DFT results

Q: What does derived from r2SCAN, and from the RPA on the lowest face (on RPBE's orbitals, with r2SCAN's relaxation) give for Fe3AlSi2 (P4/mmm)?
A: The shear modulus × atomic spacing / surface energy (RPA) is 15.0.

Q: What does derived from r2SCAN, and from the RPA on the lowest face (on RPBE's orbitals, with r2SCAN's relaxation) give for SrAl3 (Cmcm)?
A: The shear modulus × atomic spacing / surface energy (RPA) is 10.9.